Calculated properties

Q: What does r2SCAN give for CaLaMgO$_{6}$Sb in P2$_{1}$ (no spin)?
A: The energy of formation is -2.87 eV per atom.

Task: estimate the r2SCAN result for B$_{3}$FeTa in Cmcm.
Answer: energy of formation -0.53 eV per atom